| formula | symmetry | system | functional | remark | surface energy [J/m2] | lab value |
|---|---|---|---|---|---|---|
| B2 PdCu(1 1 0) | Pm3̄m, cubic | 6.3 Å slab | DFT-PBEsol | - | 1.78 | - |
| δ-WN(112̄0) | - | 8.6 Å slab | DFT-PBE | - | 1.66 | - |
| MgFeB₄(112̄0) | P6/mmm, hexagonal | 4.5 Å slab | SevenNet-l3i5 (machine-learned potential) | - | 2.04 | - |
| Ge2N2O | Cc | (010) surface, 10.8 Å film | DFT-PBEsol | - | 1.50 | - |
| collapsed tetragonal CaFe₂As₂(1 0 1) | I4/mmm, tetragonal | 7.3 Å slab | DFT-PBE | doubtful: it includes the strain energy of another functional's geometry | 1.53 | - |
| Fe₂CoNi(1 1 0) | P4/mmm, tetragonal | 8.1 Å slab | DFT-PBE | doubtful: it includes the strain energy of another functional's geometry | 1.86 | - |
| C40 TaSi2 | P6222 | (0001) surface, 4.4 Å film | DFT-PBE | - | 2.15 | - |
| Fe₂PtPd(1 1 0) | Pmmm, orthorhombic | 6.5 Å slab | DFT-PBEsol | - | 2.05 | - |
| HfZrCN | Pmn21 | (100) surface, 6.4 Å film | MACE-MPA-0 (machine-learned potential) | - | 2.59 | - |
| NbNO(1 1 0) | I4₁md, tetragonal | 7.0 Å slab | DFT-PBEsol | doubtful: it includes the strain energy of another functional's geometry | 1.50 | - |
| hcp Cu | P63/mmc | (10-11) surface, 7.9 Å film | DFT (LDA) | doubtful: it includes the strain energy of another functional's geometry | 1.90 | Cu (Fm-3m): mean surface energy = 1.65 J/m² (solid-vapor) |
| Hg₂ZnTeS₂(1 0 0) | Imm2, orthorhombic | 6.4 Å slab | PET-OMat-S+D3(BJ) (machine-learned potential) | - | 0.40 | - |